{"formula": "intermetallic Li₃Pd₅", "sg": "Cmmm", "xc": "r2SCAN", "density [g/cm³]": 8.20, "energy above competing phases [meV/atom]": 57, "cohesive energy [eV/atom]": 3.47, "states at Fermi level [per eV per atom]": 0.66}
{"formula": "Sm2OSe2", "sg": "P21/c", "xc": "r2SCAN+rVV10", "volume [Å³ per atom]": 22.2}